First-principles data

amorphous Ga-Zn oxide (Ga:Zn = 1:1), O atom (bonded to 2 Ga and 2 Zn; to 2 Ga and 1 Zn without the defect; 2.84 Å from the defect) at interstitial H (charge -1; as a hydroxyl; nearest metals Zn at 2.5 Å, Ga at 2.6 Å, Ga at 2.6 Å, Zn at 2.7 Å and Zn at 2.9 Å) | r²SCAN (remark: not checked against measurements; a learned potential made the glass; metals trap two of the electrons; without the cell's charged background, about 0.2 eV higher per unit of positive charge; with the core hole its sign may differ) | initial-state O 1s binding energy relative to the average for oxygen in the defect-free film -0.31 eV | initial-state chemical shift of the O 1s XPS binding energy from the same atom's defect-free value -0.23 eV
amorphous indium gallium zinc oxide with an atomic ratio of In:Ga:Zn = 2:3:1, O atom (of a hydroxyl; neighbours Ga at 1.87 Å (which has 4 O), In at 2.19 Å (6 O); H at 0.989 Å; 0.99 Å from the defect) at interstitial H (charge -1; as a hydroxyl; nearest metals Ga at 2.5 Å, In at 2.7 Å, In at 2.8 Å, In at 3.0 Å and Ga at 3.0 Å) | r²SCAN (remark: not checked against measurements; a learned potential made the glass; it may ionize in a larger cell; metals trap two of the electrons, and in HSE06 such forms are almost never as stable as charge +1; without the cell's charged background, about 0.2 eV higher per unit of positive charge; with the core hole its sign may differ) | initial-state O 1s binding energy relative to the average for oxygen in the defect-free film 0.04 eV | initial-state chemical shift of the O 1s XPS binding energy from the same atom's defect-free value 0.65 eV